DFT-HSE06 predicts that As2CoCr [Pmn21, No. 31] has a DOS within ~0.4 eV of E_F of 0.304 states/eV per atom, a spin polarisation near the Fermi level of 32.41 % and a maximum local spin moment of 2.925 μ_B. PBEsol+DMFT predicts that Co6NbTi [Fm-3m, No. 225] has a largest screened d-shell local moment in the paramagnetic phase of 0.271 μ_B and a largest instantaneous d-shell moment m_inst of 1.731 μ_B.